DFT results

rhombohedral Ga₄V₈B₃C (space group R3m) was studied in MS-B86bl (remark: doubtful: it includes the strain energy of another functional's geometry), where its enthalpy of mixing ΔH_mix from the R3m end members V₂GaC and V₂GaB equals -8.277 meV per atom.

The (1 1 0) face of cubic NiAgRb₂F₆ (space group Fm3̄m) (11.9 Å film) was studied in r2SCAN+rVV10, where its net spin moment equals 0.1 Bohr magnetons per atom.

A Re dopant on a Zn site in hexagonal zinc telluride (ZnTe) (space group P6₄22) (1 in 12) was studied in vdW-DF-cx, where its net spin magnetisation per cell equals 1 μ_B and its largest local spin magnetic moment μ_spin equals 0.762 μ_B.

The (100) surface of LaCoGeN (space group P4/nmm) (3.8 Å film) was studied in HISS (remark: doubtful: this k-mesh is coarse for a metal), where its vacuum work function equals 3.0 eV.

Within mBEEF, the (1 0 0) face of monoclinic Tl₂Na₃Br₅ (space group C2/m) (18.9 Å film) is found to have an ionisation energy of 6.6 eV.

Within PET-OMat-S (machine-learned potential), a neutral missing Ti atom in monoclinic PtTiS₃Se (space group Cm) (36-atom cell, from the pure elements) (remark: doubtful: it includes the strain energy of another functional's geometry) is found to have a formation energy E_f of 5.3 eV.

Within DFT-PBEsol, a neutral N interstitial in YZrIr (space group P31m) (27-atom cell) is found to have a mean density of states in a window of roughly ±0.4 eV centred on E_F of 0.878 states/eV per atom.

Mg substituting for Ge in Ni2Ge (space group P63/mmc) (1 in 12) was studied in DFT-r2SCAN, where its mean density of states in a window of roughly ±0.4 eV centred on E_F equals 0.554 states/eV per atom.

Within rVV10, a sheet of Sn4TeS7 (space group P3m1) (1 layer) is found to have a cleavage energy of 0.4 J m⁻².

Within rVV10, a sheet of Bi3S4 (space group R-3m) (1 layer) is found to have a mean density of states in a window of roughly ±0.2 eV centred on E_F of 0.319 states/eV per atom.

The (1 0 0) face of tetragonal AlPt₂CaSi (space group P4/nmm) (4.1 Å film) was studied in optB88-vdW (remark: doubtful: it includes the strain energy of another functional's geometry), where its surface energy γ equals 1.3 J m⁻².

The (100) surface of WAl (space group P4/nmm) (13.0 Å film) was studied in rev-vdW-DF2, where its mean density of states in a window of roughly ±0.2 eV centred on E_F equals 0.546 states/eV per atom.

Within SOGGA11, a Cd dopant on a Ga site in tetragonal GaInS₂ (space group I4/mcm) (1 in 8) (remark: doubtful: it includes the strain energy of another functional's geometry) is found to have a substitution energy of 0.6 eV.

Within MS-PBEl, a Li dopant on a Na site (site 4 of 4) in monoclinic MgNa₄Ge₂Se₆ (space group C2) (1 in 8) (remark: doubtful: it includes the strain energy of another functional's geometry) is found to have a substitution energy of 0.1 eV.

Within r2SCAN+D3(BJ)-ATM, the (1 0 0) face of tetragonal PdSr₂ (space group I4/mcm) (7.4 Å film) is found to have a vacuum work function of 2.5 eV.

A Cu dopant on an Ag site (site 2 of 2) in monoclinic Ag₃PdSc₃O₈ (space group C2/m) (1 in 6) was studied in DFT-HSE06, where its substitution energy equals -0.4 eV.

orthorhombic Zn₄Ni₄AuPd₇ (space group Immm) (close pair) was studied in PET-OMat-S (machine-learned potential) (remark: doubtful: the cells may differ in a second way, such as a distortion that only some of them made, so their differences needn't come from the stated change), where its E(pair) − E(isolated defects) equals -0.207 eV.

The (112̄0) face of rhombohedral TiSiC₂ (space group R3m) (6.3 Å film) was studied in DFT-HSE06 (remark: doubtful: the cells may differ in a second way, such as a distortion that only some of them made, so their differences needn't come from the stated change), where its ionisation energy equals 4.7 eV.

The (1 1 0) face of tetragonal Ag₄Au (space group I4/m) (4.5 Å film) was studied in DFT-r2SCAN, where its mean density of states in a window of roughly ±0.2 eV centred on E_F equals 0.237 states/eV per atom.

The (0 0 1) face of monoclinic IrScO₄ (space group P2₁/c) (10.5 Å film) was studied in DFT-PBEsol, where its surface energy γ equals 1.3 J m⁻².

Within optPBE-vdW, Mn2NiAs (space group F-43m) is found to have a mean density of states in a window of roughly ±0.4 eV centred on E_F of 0.915 states/eV per atom, a spin polarization around the Fermi energy of 0.39 % and a largest local spin magnetic moment μ_spin of 2.850 μ_B.

Within DFT-PBEsol, the (110) surface of VRuIrGa (space group F-43m) (4.2 Å film) (remark: doubtful) is found to have a largest local spin magnetic moment μ_spin of 0.000 μ_B.

Zr substituting for Nb in TaNbMoP3 (space group Amm2) (1 in 5) was studied in DFT-r2SCAN, where its mean density of states in a window of roughly ±0.4 eV centred on E_F equals 0.269 states/eV per atom.

When AgInSe2 (I-42d) is measured, the formation enthalpy is -241.8 kJ/mol. Within PET-OMat-S+D3(BJ) (machine-learned potential), orthorhombic AISe is found to have a heat of formation of -0.4 eV/atom.

hexagonal Co₃Ta₄ (space group P6/mmm) was studied in OFR2, where its mean density of states in a window of roughly ±0.4 eV centred on E_F equals 1.063 states/eV per atom.

Within HISS, the (010) surface of ScIn4N5 (space group Cm) (5.3 Å film) is found to have a calculated minimum direct energy gap of 1.948 eV.

Na substituting for Nb (5-fold site) in γ-Nb4N3 (space group I4/mmm) (1 in 20) was studied in DFT-HSE06, where its mean density of states in a window of roughly ±0.4 eV centred on E_F equals 0.328 states/eV per atom.

monoclinic Rh₄IrCo₃Ti₄ (space group P2/c) was studied in DFT-PBEsol, where its crystallographic density D_x equals 10.21 g/cm3, its mean NN distance equals 2.549 angstrom, its cell parameter a equals 5.232 angstrom, its b equals 7.544 angstrom, its unit-cell parameter c equals 8.292 angstrom and its β (conventional cell) equals 104.9 degrees.

Within DFT-PBEsol, the (112̄0) face of rhombohedral Cu₅NiPt₂ (space group R3m) (6.6 Å film) is found to have a mean density of states in a window of roughly ±0.2 eV centred on E_F of 0.828 states/eV per atom and a largest local spin magnetic moment μ_spin of 0.700 μ_B.

The (0 1 0) face of orthorhombic Zn₂ZrSc (space group Cmcm) (14.0 Å film) was studied in DFT (LDA), where its mean density of states in a window of roughly ±0.2 eV centred on E_F equals 0.961 states/eV per atom.

A Sb dopant on a Bi site in orthorhombic BiCa₂AsO₆ (space group Cmc2₁) (1 in 4) was studied in DFT-HSE06, where its cell parameter a equals 8.905 angstrom, its b equals 12.17 angstrom, its unit-cell parameter c equals 5.508 angstrom, its mean dopant-site bond length (CN = 4) equals 2.086 angstrom and its change in average atomic volume equals 0.091 %.

Mn12W2CrFe (space group Imm2) was studied in DFT-r2SCAN (remark: doubtful), where its heat of formation equals 0.2 eV/atom.